Simulation summary

Compound, Symmetry, Theory, Remark, Energy of mixing from Sn3Si2Ge and Pb3Si2Ge in the Imm2 structure [meV/atom]
Sn5PbSi4Ge2, P1, vdW-DF2, doubtful: it includes the strain energy of another functional's geometry, 9.942